DFT results

r²SCAN+rVV10 with HSE06 band edges predicts that the point defect Ge_Se in Sc2GeSe4 (#227) (in the growth that favours it most) has a formation energy with Fermi level in mid gap of 2.54 eV.